At the r2SCAN+rVV10 on rev-vdW-DF2 geometries level, an ordered monolayer of the carboxylic acid C5H10O2 (R-COOH → RCOO* + ½ H2, R = butyl) on bare Ni(111) (4.81 molecules per nm², 1 per cell) (remark: this kind of calculation missed its lab check; such changes were mostly too negative) shows a work-function modification Δϕ due to the coating of -1.45 eV.
According to r2SCAN+rVV10, (001)-oriented polar orthorhombic Hf₀.₅Zr₀.₅O₂ (space group Pca2_1) between short-circuited nitrogen-terminated TiN(111) electrodes (8 cation planes thick, ordered alloy, rock-salt TiN strained to fit the film, abrupt single-domain model, polarization counted from cubic fluorite, with 1/2 O removed for each outermost cation at its top interface, polarized toward the top interface, planes counted from the interface that the polarization points away from) (remark: not checked against measurements; an electrode reconstructed) has a local density of states at the Fermi energy in cation plane 1 of 0.00034 per eV per cation, a local density of states at the Fermi energy in cation plane 2 of 2e-05 per eV per cation, a local density of states at the Fermi energy in cation plane 3 of 1.4e-06 per eV per cation, a local density of states at the Fermi energy in cation plane 4 of 1.5e-06 per eV per cation, a local density of states at the Fermi energy in cation plane 5 of 1.7e-05 per eV per cation and a local density of states at the Fermi energy in cation plane 6 of 0.00025 per eV per cation.
According to PBEsol on rescaled r2SCAN geometries, an isolated [100] nanowire with a diameter of 0.83 nm, made of ZrSi₂ [Cmcm, No. 63] (12 atoms/cell, cell formula Zr₄Si₈) (remark: not checked against measurements; partly reconstructed from the ideal cut) has an energy per atom relative to the bulk crystal at 0 K of 0.991 eV atom⁻¹ and a (E − E_bulk)/A at 0 K (A the nominal surface area) of 2.01 J/m².
According to PBEsol ΔSCF on HSE06 geometries, a Si atom (bonded to 1 H at 1.49 Å and 4 O at 1.67 to 1.75 Å; bonded to the added H; 3.5 Å into the amorphous SiO2 from the interface) at interstitial H (charge -1; 3.5 Å into the amorphous SiO2 from the interface) in a stack of (11-20) 4H-SiC with a nitrided SiO₂ dielectric (remark: atoms' shifts narrowly missed their lab check; one small model of the interface; the frozen core made Si's shifts 12% too large in test molecules; includes this model's interface dipole) has a Si 2p binding energy minus its average over interior sites of the 4H-SiC without the defect of 0.55 eV, a ΔE_init(Si 2p) relative to the mean binding energy inside defect-free 4H-SiC of -0.75 eV and a core-hole screening component of the silicon 2p XPS shift from the mean peak position inside the 4H-SiC without the defect of 1.30 eV.
According to DD-RSH-CAM, Re on Al's site in Al7BN8 [Cm] (an ordered alloy, on the 4b site with 4 N neighbours at a mean 1.90 Å) has a shortest Re–N bond length, q = -2 of 2.05 Å, a distance of the Re atom from the lattice site, charge -2 of 0.46 Å, a shortest Re–N bond length, q = -3 of 2.06 Å and a distance of the Re atom from the lattice site, charge -3 of 0.49 Å.
According to binary-encounter-Bethe (BEB) theory on G0W0 levels//ωB97X-D3(BJ), gaseous SnH3(OSiMe3) (name: trihydrido(trimethylsiloxo)tin) (remark: not checked against measurements) has a Maxwellian electron-impact ionization rate coefficient at T_e = 2 eV of 3.8e-16 m³/s, a Maxwellian electron-impact ionization rate coefficient at T_e = 3 eV of 3.6e-15 m³/s, a Maxwellian electron-impact ionization rate coefficient at T_e = 5 eV of 2.5e-14 m³/s and a Maxwellian electron-impact ionization rate coefficient at T_e = 10 eV of 1.4e-13 m³/s.
At the rev-vdW-DF2 level, the surface reaction SiCl₄_ad → SiCl₃_ad + Cl_ad on Si-terminated Mo₃Si(110) in the presence of 8.9 coadsorbed C per nm² (lateral cell area: 1.35 nm²) (remark: the surface itself rearranges; may include a further rebuilding of the surface; a lower path may have been missed) shows a silicon-chlorine distance in the activated complex (bond being broken) of 2.13 Å, a magnitude of the imaginary vibrational wavenumber at the saddle point, slab kept rigid of 100 cm⁻¹, a q_ads(TS), net Bader charge of -0.20 e and a ZPE correction to E_a,fwd of -0.02 eV.
According to rev-vdW-DF2, the sublimation Al2(C7H17N2O)2(Me)4(s) → Al2(C7H17N2O)2(Me)4(g) (C7H17N2O has SMILES CN(C)CC([O-])CN(C)C) (molecular crystal, space group P-1, 1 formula unit per primitive cell, hypothetical packing copied from the In analogue, an ordered model of a disordered crystal) (remark: this method missed its lab check on differences between like compounds; probably too high, as the crystal has no thermal expansion or disorder) has a sublimation entropy ΔS_sub at 298 K and 1 bar of 265 J/(mol K).
At the r2SCAN with half a core hole level, an O atom (neighbours Ga at 1.95 Å (which has 5 O), Ga at 1.97 Å (5 O), Ga at 2.09 Å (5 O), Zn at 2.21 Å (5 O)) in amorphous Ga-Zn-O with Ga:Zn = 5:1 (pristine, quenched model 1, 1 eV broadening, energies calibrated against the measured ZnO peak) (remark: not checked against measurements; a learned potential made the glass) shows an O K-edge absorption cross section at the 1st of 3 peaks of 1.13 Mb, an absolute height of the 2nd of 3 peaks in the oxygen K-edge absorption spectrum of 0.97 Mb and a σ_abs at the 3rd of 3 O K-edge peaks of 0.95 Mb.
At the PBEsol (partly with r2SCAN force constants) + T-matrix and Boltzmann transport level, Ir_Al in AlN (charge state -1, 3 unpaired electrons, free-carrier scattering neglected, defect concentration 1 × 10²⁰ cm⁻³, T = 300 K, RTA) (remark: the same calculation in r2SCAN missed its lab check on dopants that give free carriers; the defect's scattering is probably a little low; leaves out scattering by the defect's spin or reorientation) shows a frequency below which phonons contribute 50% of κ_L of 6.3 THz and a phonon mean free path at 50% cumulative thermal conductivity of 63 nm.
At the r2SCAN+rVV10 level, the reaction Cl* + H* → HCl(g) (recombinative desorption) at two bonded surface atoms (Ga-Cl and N-H) on otherwise clean GaN(11-20) (1.14 nm² cell) (remark: other bonds change too; the saddle covers only part of the step) shows a Bader partial charge of the reacting nitrogen atom at the transition state of -1.60 e, a Bader partial charge of the reacting gallium atom at the transition state of 1.61 e, a Bader partial charge of the reacting hydrogen atom at the transition state of 0.35 e and a Bader partial charge of the reacting chlorine atom at the transition state of -0.33 e.
According to PW6B95-D3(BJ)//ωB97X-D3(BJ), Ta(CH₃)₃Cl₂ + N₂H₄ → Ta(NH₂NH)(CH₃)₃Cl + HCl (gas-phase protonolysis) (remark: the same calculation in ωB97M-V missed its lab check on transition metals' reaction enthalpies) has a 298 K reaction enthalpy of 13.4 kJ mol⁻¹.